Computed values

wurtzite cadmium telluride (P63mc), neutral Te on the Cd site (TeCd), periodic cell with 36 atoms by DFT (r2SCAN) → average outward displacement of the defect's nearest neighbors 0.204 angstrom, maximum host-atom displacement 0.290 angstrom
TaTi3Si4 (Pmmm), neutral Si vacancy (site 2 of 2), 32-atom cell by DFT (PBE) → average outward displacement of the defect's nearest neighbors -0.034 angstrom, maximum host-atom displacement 0.095 angstrom